compound  system  method  remark  lower limit of log10 of the uptake rate on Co(0001) over that on HfO2 (250 °C)  upper limit of log10 of the uptake rate on Co(0001) over that on HfO2 (250 °C)
bare Co(0001) versus amorphous HfO2 with 6.7 OH per nm²  initial uptake of MoO2Cl2 after the inhibitor acetylacetone (enol) (100 Pa; a full layer wherever it stays), precursor at 10 Pa  transition-state theory on optB88-vdW//r2SCAN+rVV10 (no better than guessing on published processes)  r2SCAN+rVV10 missed its lab check on sticking probabilities; first steps on ideal surfaces, not a film's selectivity; one patch of a glass that a learned potential made; the limits are for a further step that takes 1 s or no time; this approach missed its lab check on selectivity; uptake on Co(0001) is rough; uptake on HfO2 is rough  -2.6  3.5